Simulation summary

DFT-r2SCAN predicts that In4PSb3 in P3m1 (+0.8% biaxial strain in the (0001) plane) has a N(E) within ~0.2 eV of EF of 0.036 states/eV per atom.
revTPSS gives Mn2Se3 in R-3c (on the lattice of Mn2S3) a N(E) within ~0.2 eV of EF of 0.630 states/eV per atom and a largest on-site spin moment of 1.701 μ_B.
LDA (VWN) gives Sn2CO in R-3m a N(E) within ~0.2 eV of EF of 0.393 states/eV per atom and a Fermi-surface average of vF of 6.147 10⁵ m/s.
WC predicts that CoCu in P-6m2 (+1% uniaxial strain along [11-20]) has a N(E) within ~0.2 eV of EF of 1.031 states/eV per atom, a Fermi-surface average of vF of 3.079 10⁵ m/s, a spin polarization near the Fermi level of -65.41 % and a largest on-site spin moment of 1.574 μ_B.
DFT-PBEsol predicts that B2 ErZn in Pm-3m has a N(E) within ~0.2 eV of EF of 0.958 states/eV per atom, a Fermi-surface average of vF of 3.443 10⁵ m/s, a spin polarization near the Fermi level of 9.34 % and a largest on-site spin moment of 3.109 μ_B.
DFT-PBE predicts that Cu2CdMgO4 in Pm (remark: doubtful: the cell may not be fully relaxed) has a N(E) within ~0.2 eV of EF of 0.582 states/eV per atom, a spin polarization near the Fermi level of -29.46 % and a largest on-site spin moment of 0.550 μ_B.
PBEsol+SOC gives antiperovskite AlLa3C (+3% biaxial strain in the (001) plane) a N(E) within ~0.2 eV of EF of 0.772 states/eV per atom.
DFT-PBEsol gives Al2TiHf3C2 in P3m1 (+1.5% biaxial strain in the (10-10) plane) a N(E) within ~0.2 eV of EF of 0.320 states/eV per atom, an E_strain of 6.524 meV per atom and a mean biaxial stress (tension positive) of 4.525 GPa.
PBE+D3(BJ) predicts that ZnCuCe in Imm2 has a N(E) within ~0.2 eV of EF of 2.011 states/eV per atom, a spin polarization near the Fermi level of 56.19 % and a largest on-site spin moment of 0.491 μ_B.
LAK gives Pb2CdPdLi4 in R3m a N(E) within ~0.2 eV of EF of 0.273 states/eV per atom.
DFT-r2SCAN predicts that fluorite-type CoSi2 in Fm-3m (at 6 GPa) has a N(E) within ~0.2 eV of EF of 0.310 states/eV per atom and a Fermi-surface average of vF of 8.075 10⁵ m/s.
DFT (LDA) predicts that Ge2Au2Te5 in P-3m1 (-2.4% uniaxial strain along [1-100], other dimensions held) (remark: doubtful) has a N(E) within ~0.2 eV of EF of 0.384 states/eV per atom.
PBE+D3(BJ) gives half-Heusler SnCuMg a N(E) within ~0.2 eV of EF of 0.323 states/eV per atom, a Fermi-surface average of vF of 10.66 10⁵ m/s, a G_Hill of 42.75 GPa, a Hill Young's modulus EH of 105.9 GPa, an elastic stiffness constant C11 of 117.2 GPa and an elastic stiffness constant C12 of 42.64 GPa.
LAK gives Bi2HgSrBa in P3m1 (remark: doubtful) a N(E) within ~0.2 eV of EF of 0.108 states/eV per atom.
DFT (LDA) predicts that Cd4S2SeTe in Pmm2 (at 3 GPa) has a N(E) within ~0.2 eV of EF of 0.172 states/eV per atom.
DFT-PBE gives AlCuAgNi in F-43m a N(E) within ~0.2 eV of EF of 0.439 states/eV per atom and a Fermi-surface average of vF of 7.876 10⁵ m/s.
DFT-PBE gives Mo2Ti2CN in I-4m2 (+2.4% biaxial strain in the (100) plane) a N(E) within ~0.2 eV of EF of 0.794 states/eV per atom, an E_strain of 16.24 meV per atom and a mean biaxial stress (tension positive) of 8.399 GPa.
DFT-r2SCAN predicts that CoAg in P-6m2 (-3.6% uniaxial strain along [11-20]) has a N(E) within ~0.2 eV of EF of 0.486 states/eV per atom, a Fermi-surface average of vF of 5.690 10⁵ m/s, a spin polarization near the Fermi level of -48.29 % and a largest on-site spin moment of 1.929 μ_B.
DFT-PBE predicts that MoTiSi2 in Pmc21 (+2.25% biaxial strain in the (100) plane, other dimensions held) has a N(E) within ~0.2 eV of EF of 0.832 states/eV per atom, an E_strain of 16.77 meV per atom and a mean biaxial stress (tension positive) of 8.149 GPa.
PW91 gives YMnAl in P4/nmm a N(E) within ~0.2 eV of EF of 0.870 states/eV per atom, a spin polarization near the Fermi level of -39.86 % and a largest on-site spin moment of 2.322 μ_B.
LDA+SOC gives MoTaS2Se2 in P3m1 (at 6 GPa) a N(E) within ~0.2 eV of EF of 0.429 states/eV per atom.
DFT-r2SCAN predicts that WNbSi in P-62m (remark: doubtful) has a N(E) within ~0.2 eV of EF of 0.321 states/eV per atom.
DFT-PBEsol gives Ni3Pt3RuMn in P4mm (+3% biaxial strain in the (001) plane) a N(E) within ~0.2 eV of EF of 1.283 states/eV per atom, a spin polarization near the Fermi level of -12.44 % and a largest on-site spin moment of 3.549 μ_B.
DFT (LDA) gives BaSrZrNbO6 in P4mm (-2.4% biaxial strain in the (100) plane) a N(E) within ~0.2 eV of EF of 0.202 states/eV per atom.